First-principles data

Calculations on Rb3Bi2ScSe6 [C2/m] with r²SCAN+rVV10 yield an average volume of rubidium atoms by Bader partitioning of 28.2 Å^3, an average volume of bismuth atoms by Bader partitioning of 23.9 Å^3, an average volume of scandium atoms by Bader partitioning of 11.3 Å^3 and an average volume of selenium atoms by Bader partitioning of 36.4 Å^3.
Calculations on intermetallic La₂FeGa₆ [Fm3̄m] with DFT (r2SCAN) yield an average volume of lanthanum atoms by Bader partitioning of 22.1 Å^3, an average volume of iron atoms by Bader partitioning of 15.3 Å^3 and an average volume of gallium atoms by Bader partitioning of 20.2 Å^3.
With r²SCAN+rVV10, we obtain for rubidium silver calcium iodide (Rb₂AgCaI₅) [Cmc2₁] an average volume of rubidium atoms by Bader partitioning of 29.2 Å^3, an average volume of silver atoms by Bader partitioning of 25.0 Å^3, an average volume of calcium atoms by Bader partitioning of 14.9 Å^3 and an average volume of iodine atoms by Bader partitioning of 51.9 Å^3.
With DFT (r2SCAN), we obtain for Y₂Si₉B₃₆C [Cm] an average volume of yttrium atoms by Bader partitioning of 13.8 Å^3, an average volume of silicon atoms by Bader partitioning of 13.0 Å^3, an average volume of boron atoms by Bader partitioning of 9.1 Å^3 and an average volume of carbon atoms by Bader partitioning of 14.6 Å^3.
With DFT (r2SCAN), we obtain for yttrium iron germanide (Y₃Fe₂Ge₇) [Cmmm] an average volume of yttrium atoms by Bader partitioning of 15.5 Å^3, an average volume of iron atoms by Bader partitioning of 13.8 Å^3 and an average volume of germanium atoms by Bader partitioning of 21.2 Å^3.
With DFT (r2SCAN), we obtain for Y₂BiSbO₈ [Cmmm] an average volume of yttrium atoms by Bader partitioning of 12.3 Å^3, an average volume of bismuth atoms by Bader partitioning of 13.3 Å^3, an average volume of antimony atoms by Bader partitioning of 9.5 Å^3 and an average volume of oxygen atoms by Bader partitioning of 14.8 Å^3.
With DFT (r2SCAN), we obtain for β-BaHf(PO₄)₂ an average volume of barium atoms by Bader partitioning of 24.9 Å^3, an average volume of hafnium atoms by Bader partitioning of 9.8 Å^3, an average volume of phosphorus atoms by Bader partitioning of 2.8 Å^3 and an average volume of oxygen atoms by Bader partitioning of 16.8 Å^3.
With r²SCAN+rVV10, we obtain for nickel telluride (Ni₂Te) [P3̄m1] an average volume of nickel atoms by Bader partitioning of 11.5 Å^3 and an average volume of tellurium atoms by Bader partitioning of 28.0 Å^3.
With DFT (r2SCAN), we obtain for V4Rh4Pt5 [I4/m] an average volume of vanadium atoms by Bader partitioning of 9.2 Å^3, an average volume of rhodium atoms by Bader partitioning of 15.6 Å^3 and an average volume of platinum atoms by Bader partitioning of 17.0 Å^3.
Calculations on intermetallic CaSn₂Bi [P4/mmm] with r²SCAN+rVV10 yield an average volume of calcium atoms by Bader partitioning of 14.7 Å^3, an average volume of tin atoms by Bader partitioning of 30.8 Å^3 and an average volume of bismuth atoms by Bader partitioning of 34.7 Å^3.
Calculations on intermetallic Pt₅GaAl₂ [Pbam] with DFT (r2SCAN) yield an average volume of platinum atoms by Bader partitioning of 19.3 Å^3, an average volume of gallium atoms by Bader partitioning of 10.1 Å^3 and an average volume of aluminum atoms by Bader partitioning of 5.1 Å^3.
With DFT (r2SCAN), we obtain for Sc₂W₂Si₂C [C2/m] an average volume of scandium atoms by Bader partitioning of 11.1 Å^3, an average volume of tungsten atoms by Bader partitioning of 17.9 Å^3, an average volume of silicon atoms by Bader partitioning of 20.1 Å^3 and an average volume of carbon atoms by Bader partitioning of 14.0 Å^3.